NaBC₄N₄ (Fd3̄m, cubic) by r2SCAN → formation energy 0.01 eV/atom
Ni₅SnTe₂ (I4/mmm, tetragonal) by r2SCAN+rVV10 → formation energy -0.21 eV/atom
NaEu(CO₃)₂ (Pmc2₁, orthorhombic) by r2SCAN → formation energy -2.12 eV/atom
Rb2K4Zn2O5 (C2/m) by r2SCAN → formation energy -1.41 eV/atom
Ba₂ScTaS₆ (R3̄m, rhombohedral) by r2SCAN → formation energy -1.95 eV/atom
C₁₁H₇ClO₃ (P1̄, triclinic) by r2SCAN+rVV10 → formation energy -0.26 eV/atom
LaTaN3 (C2/m) by r2SCAN → formation energy -1.34 eV/atom
MgMn₂B₆ (Immm, orthorhombic) by r2SCAN → formation energy -0.24 eV/atom